Computed values

GGA-PBEsol run on HfZr2N3 in Cmcm, -1% equibiaxial strain in (001) finished: electronic density of states near the Fermi level (within about 0.4 eV) = 0.302 states/eV per atom, E(ε) − E(0) = 5.096 meV atom⁻¹, mean biaxial stress (tension positive) = -7.012 GPa
GGA-PBE run on CoGa3 in P4_2/mnm, [001] axis strained by -1.5%, remaining dimensions unchanged (remark: doubtful: the average over energy may be far from the value at the Fermi level itself, and can even change the other way) finished: electronic density of states near the Fermi level (within about 0.4 eV) = 0.369 states/eV per atom
GGA-PBE run on Au3Cu5Sn8 in Pm finished: electronic density of states near the Fermi level (within about 0.4 eV) = 0.322 states/eV per atom
GGA-PBE run on V3Hf2Ta3C8 in Pm, +1% equibiaxial strain in (100) finished: electronic density of states near the Fermi level (within about 0.4 eV) = 0.466 states/eV per atom, E(ε) − E(0) = 3.992 meV atom⁻¹, mean biaxial stress (tension positive) = 5.982 GPa